With r²SCAN, we obtain for a (0 1 0) slab of Ca4Hf4O11 in Pm, #6 (outermost layer a half-occupied layer of Ca2O, subsurface 2 O, from the bulk band edges) a conduction band minimum below the vacuum level of 2.2 eV.
Calculations on a copper vacancy defect in ordered Cu2Cd0.5Zn0.5SnS4 in P-42m, #111 (at the chemical potential limit most favorable to the defect) with r2SCAN with HSE06 band edges yield an E_f(q = 0, E_F = E_VBM) of 1.08 eV and an E_f(q = -1, E_F = E_VBM) of 1.15 eV.
Calculations on a (1 0 1) slab of C14H8N2O6U in P-1, #2 (outermost layer a half-occupied layer of O2H2, subsurface 2 H) with r2SCAN+rVV10 yield an O surface-atom displacement along the outward normal, referenced to the slab center of -0.60 Å and a H surface-atom displacement along the outward normal, referenced to the slab center of 0.11 Å.
With r²SCAN, we obtain for the Ag–In exchange defect in AgInS2 in R-3m, #166 (charge: 0) an antisite pair formation energy (nearby sites) of 0.89 eV.
Calculations on a defect pair of an indium dopant on a gallium site and a gallium vacancy defect in GaN with r²SCAN (remark: In_Ga–v_Ga can rearrange into a lower defect) yield a lowest total energy found for defects 4.5 Å apart minus that of the nearest pair in the -3 charge state of 0.00 eV.
With r2SCAN+rVV10 with HSE06 band edges, we obtain for an antimony-on-aluminum antisite defect in ordered Ga0.5Al0.5Sb in R3m, #160 a double donor level (2+/+) above E_v of 0.46 eV, a double donor level (2+/+) below E_c of 0.59 eV, a donor level (+/0) above E_v of 0.86 eV and a donor level (+/0) below E_c of 0.18 eV.
Calculations on copper dissolved at low concentration in epsilon-Ni3N with r²SCAN (remark: it replaces Ni; with a chemical potential of 0.0 eV for the replaced atom) yield a dissolution energy from the elemental solute of 0.39 eV.
With r2SCAN+rVV10, we obtain for the Pt–S exchange defect in PtS2 in R-3m, #166 (charge: 0) an antisite pair formation energy (nearby sites) of 4.08 eV.